Computed values

trigonal AuCuSn2(11-20) slab (P-3m1, #164), 6.5 Å film / DFT (PBEsol) / density of states within about 0.2 eV of the Fermi energy 0.593 states/eV per atom
Ga3NAs2 (P3m1) / DFT-LDA / cell length a 3.711 Å / c-axis length 9.185 Å
orthorhombic Ta3CN2 (Amm2, #38) / PET-OMat-S (machine-learned potential) / volume 12 Å3/atom
orthorhombic ZrTiO4 (zirconium titanate) (Pmn2_1, #31), (100) surface, 5.8 Å film / HSE06 hybrid DFT / ionization potential (IP) 8.6 eV